Computed values

r2SCAN gives Be2CrTe3 (P42/mmc) a formation energy of -0.37 eV per atom.

HSE06 predicts that orthorhombic boron oxide (B2O3) (Fdd2, orthorhombic) has a formation energy of -2.46 eV per atom. Experiment gives B2O3 (phase not stated) a formation enthalpy of -1273.5 kJ/mol (298.15 K).

r2SCAN+rVV10 gives orthorhombic Na2H (Ibam, orthorhombic) a formation energy of -0.02 eV per atom.

r2SCAN gives orthorhombic BiLaO2Te (Cmcm, orthorhombic) a formation energy of -2.13 eV per atom.